DFT results

formula; case; functional; remark; initial-state Bader charge of Hf (no core hole) [e]; Bader charge on core-ionised Hf, counting the hole's positive charge [e]
a-HfO2 functionalized with OH at 6.7 groups/nm²; "surface Hf atom (bonded to 6 O, and to N of the adsorbate; 1.4 Å below the adsorbate-free surface's top heavy atom) beside intact adsorbed Zr(NMe2)4, areal coverage of 0.84 per square nanometer"; r2SCAN on r2SCAN+rVV10 geometries; "one small patch, and a learned potential made the glass; at best metastable, as a reacted form is lower; a bond of the surface opens"; 2.65; 2.78